HSE06 on r2SCAN+rVV10 geometries gives a freestanding (110)-oriented monoclinic HfO2 (P21/c) thin film with a thickness of 8 cation layers (pristine surfaces, ε_biaxial = -1.5%) (remark: not checked against measurements; the k-mesh can miss a band edge) an electron affinity (from the bulk band edge, mean of both faces) of 1.15 eV.
one-shot HSE06 on r2SCAN+rVV10 orbitals and geometries predicts that a free-standing (110) film of 8 cation layers cut from monoclinic (P21/c) ZrO2 (at -3% biaxial strain, bare) (remark: not checked against measurements; the k-mesh can miss a band edge) has an electron affinity (from the bulk band edge, mean of both faces) of 1.29 eV.
r2SCAN+rVV10 gives a free-standing (-101) film of 8 cation layers cut from monoclinic (P21/c) Hf0.5Zr0.5O2 (Hf and Zr in alternate planes, with 4 H2O taken up on each face per 35 Å² cell) (remark: not checked against measurements; some molecules are loosely bound and turn easily; sensitive to the arrangement of H; the k-mesh can miss a band edge) an electron affinity (from the bulk band edge, mean of both faces) of 2.68 eV.
one-shot HSE06 on r2SCAN+rVV10 orbitals and geometries gives a free-standing (001) film of 6 cation layers cut from brookite (Pbca) TiO2 (indexed on a 9.2 × 5.4 × 5.1 Å cell, bare) (remark: not checked against measurements; one-shot gaps come out too wide in this compound; the k-mesh can miss a band edge) an electron affinity (mean of both faces) of 3.89 eV and a calculated band gap (counting any surface states) of 4.34 eV.